## K2VCl3F (space group Immm), spins ferromagnetic
PBEsol results
formation energy from the elements: -1.90 eV per atom

## TiMo2AlC2 (space group P6_3/mmc)
LDA results
formation energy from the elements: -0.55 eV per atom